Computed values

The (010) surface of HfZrO4 [Pmmn] (7.1 Å film) was studied in HSE06@PBE, where its IP equals 7.07 eV.

A 2D sheet of Zr3HfSe8 [P-3m1, #164] (layer count 3) was studied in rev-vdW-DF2, where its IP equals 5.70 eV.